Q: What does GGA-PBEsol give for Ca-Si co-doped wurtzite AlN with 8.33% Ca and 8.33% Si on the cation sites ((0001) film, biaxial strain ε = -3%, one quasi-random cation arrangement in an Al40Ca4Si4N48 cell) (remark: not checked against measurements)?
A: The a-axis lattice parameter is 3.054 angstrom and the lattice constant c is 5.141 angstrom.

Task: estimate the r²SCAN result for scandium-doped Hf0.75Zr0.25O2 in the polar Pca2_1 phase, Sc on 6.25% of cation sites with compensating V_O on 1.56% of O sites (fully relaxed Hf23Zr7Sc2O63 supercell, one special quasi-random structure) (remark: not checked against measurements).
Answer: a-axis lattice parameter 5.248 angstrom, b-axis lattice constant 5.039 angstrom and lattice constant c 5.079 angstrom

Q: What does DFT-LDA give for wurtzite Al0.75Sc0.25N with Be on 6.25% of the cation sites and compensating vacancies on 2.08% of the N sites (fully relaxed Al33Sc12Be3N47 supercell, one special quasi-random structure) (remark: not checked against measurements)?
A: The a-axis lattice parameter is 3.194 angstrom and the lattice constant c is 4.947 angstrom.

Q: What does DFT-LDA give for layered hexagonal (held flat) Al0.75Sc0.25N with La on 16.7% of the cation sites (clamped to the wurtzite phase's (0001) plane at +3% biaxial strain, one quasi-random Al28Sc12La8N48 cell) (remark: not checked against measurements)?
A: The a-axis lattice parameter is 3.440 angstrom and the lattice constant c is 4.576 angstrom.

Task: estimate the HSE result for wurtzite GaN with 50% Sc on the cation sublattice (fully relaxed Ga24Sc24N48 supercell, one special quasi-random structure).
Answer: a-axis lattice parameter 3.379 angstrom and lattice constant c 5.139 angstrom

Q: What does DFT-LDA give for wurtzite GaN with Mg on 4.17% of the cation sites and Sn on 4.17% of the cation sites (stress-free, one quasi-random Ga44Mg2Sn2N48 cell) (remark: not checked against measurements)?
A: The a-axis lattice parameter is 3.172 angstrom and the lattice constant c is 5.165 angstrom.

Task: estimate the GGA-PBEsol result for Mg-Ge co-doped wurtzite AlN with 25% Mg and 25% Ge on the cation sites (fully relaxed Al24Mg12Ge12N48 supercell, one special quasi-random structure) (remark: not checked against measurements).
Answer: a-axis lattice parameter 3.180 angstrom and lattice constant c 5.091 angstrom

Task: estimate the GGA-PBEsol result for rutile TiO2 with 2 Sc_Ti and 1 V_O per 8-f.u. cell ((101) epilayer commensurately strained on RuO2, most stable atomic arrangement identified, sp. gr. P1, crystallographic axes of ideal rutile) (remark: not checked against measurements).
Answer: cell length a 4.622 angstrom, b-axis length 4.469 angstrom, lattice parameter c 3.071 angstrom, cell volume divided by the number of formula units 31.63 Å^3 and maximum absolute deviation of the lattice angles α, β, γ from 90° 3.5 °

Task: estimate the r²SCAN+rVV10 result for NaCl-type AlN with Cr substituting 25% of the cations (fully relaxed Al36Cr12N48 supercell, one special quasi-random structure) (remark: not checked against measurements; an electronic state is unsure).
Answer: a-axis lattice parameter 4.072 angstrom

Q: What does DFT-LDA give for Al-doped layered hexagonal Ga0.75Sc0.25N (8.33% of cation sites, layers held flat) (fully relaxed Ga32Sc12Al4N48 supercell, one special quasi-random structure)?
A: The a-axis lattice parameter is 3.386 angstrom and the lattice constant c is 4.486 angstrom.

Task: estimate the r²SCAN+rVV10 result for sphalerite-type GaN with Mg and Si occupying 25% and 25% of the cation sublattice, respectively (fully relaxed Ga24Mg12Si12N48 supercell, one special quasi-random structure) (remark: not checked against measurements).
Answer: a-axis lattice parameter 4.448 angstrom

Q: What does r²SCAN+rVV10 give for polar Pca2₁ HfO2 with cation-site fractions of 3.12% Gd and 3.12% Nb (fully relaxed Hf30GdNbO64 supercell, one special quasi-random structure) (remark: not checked against measurements)?
A: The a-axis lattice parameter is 5.239 angstrom, the b-axis lattice constant is 5.027 angstrom and the lattice constant c is 5.053 angstrom.

Task: estimate the r²SCAN+rVV10 result for sphalerite-type GaN with Sr and Sn occupying 8.33% and 8.33% of the cation sublattice, respectively (fully relaxed Ga40Sr4Sn4N48 supercell, one special quasi-random structure) (remark: not checked against measurements).
Answer: a-axis lattice parameter 4.608 angstrom

Task: estimate the DFT-LDA result for NaCl-type AlN with B substituting 8.33% of the cations (fully relaxed Al44B4N48 supercell, one special quasi-random structure) (remark: not checked against measurements).
Answer: a-axis lattice parameter 4.017 angstrom

Q: What does DFT-LDA give for perovskite BaTiO3 with 2 interstitial H and 1 Ba vacancy in 8 formula units (lowest arrangement found, stress-free, space group P1, pseudocubic axes a ≤ b ≤ c) (remark: not checked against measurements)?
A: The cell length a is 3.910 angstrom, the b-axis length is 3.964 angstrom, the lattice parameter c is 3.977 angstrom, the cell volume divided by the number of formula units is 61.63 Å^3, the average M–X–M angle between connected octahedra is 172.3 ° and the maximum absolute deviation of the lattice angles α, β, γ from 90° is 0.1 °.

Q: What does DFT-LDA give for Gd-doped layered hexagonal GaN (8.33% of cation sites, layers held flat) (pinned to the wurtzite polymorph's (0001) surface mesh, biaxial in-plane strain of -1%, cation disorder from a single Ga44Gd4N48 SQS) (remark: not checked against measurements)?
A: The a-axis lattice parameter is 3.177 angstrom and the lattice constant c is 5.277 angstrom.